First-principles data

Calculations on BiTi4S8 (space group F-43m) with r2SCAN meta-GGA yield a local magnetic moment on Ti of 0.59 μB.
With r2SCAN meta-GGA, we obtain for intermetallic VFe2Co (space group F-43m) a local magnetic moment on V of -0.80 μB and a local magnetic moment on Co of 1.74 μB.